Computed values

amorphous InGaZnO4, O atom (neighbours Ga at 1.79 Å (which has 4 O), Zn at 1.93 Å (4 O), Zn at 1.94 Å (4 O)), defect-free, quenched sample 8, 1 eV broadening, energy scale calibrated to ZnO's measured peak; r2SCAN with a full core hole (remark: such values missed their lab check; a learned potential made the glass); photon energy at which the O K-edge absorption cross section first reaches 0.25 Mb: 532.27 eV; O K-edge XAS centroid (528–548 eV): 538.60 eV; O K-edge XANES peak energy (peak 1 of 2): 537.6 eV; energy of the 2nd of 2 peaks in the O K-edge XANES: 545.7 eV
cubic TiN (No. 225), free-standing (110) nanofilm (thickness 1.8 nm), 12 monolayers, 300 K, transport along [1-10]; PBEsol on rescaled r2SCAN geometries (remark: not checked against measurements; functionals differ widely on its moments); conductance per unit width in the ballistic limit: 18.7 G₀/nm; ballistic conductance normalised to cross-sectional area: 0.814 ×10¹⁵ S/m²; ballistic G/A as a fraction of the bulk value: 0.642; ratio of electrical conductivity to that of the bulk for a common constant relaxation time: 0.401
AlN (wurtzite), B content 8.33% of cation sites, (0001) film, equibiaxial strain -2%, one SQS realization, cell contents Al44B4N48; DFT (LDA) (remark: the same calculation in r2SCAN+rVV10 missed its lab check); thickness coupling coefficient kt²: 3.4 %
amorphous oxide with a metal composition of In:Ga:Zn = 4:2:3, In atom (bonded to 5 O; 2.98 Å from the defect) at interstitial H (charge +1; as a hydroxyl; nearest metals In at 2.6 Å, In at 2.6 Å, In at 2.7 Å, Ga at 2.8 Å and In at 3.0 Å); DFT-r2SCAN (remark: not checked against measurements; a learned potential made the glass; without the cell's charged background, about 0.2 eV higher per unit of positive charge; with the core hole its sign may differ); initial-state In 1s core-level binding energy shift relative to the In average in the defect-free film: 0.05 eV; initial-state chemical shift of the In 1s XPS binding energy from the same atom's defect-free value: 0.16 eV